According to r²SCAN, SrRh4P2 [No. 136] has an orbital-resolved DOS at E_F for Sr 4d (eV⁻¹ per Sr atom) of 0.21, an orbital-resolved DOS at E_F for Rh 4d (eV⁻¹ per Rh atom) of 0.60 and an orbital-resolved DOS at E_F for P 3p (eV⁻¹ per P atom) of 0.24.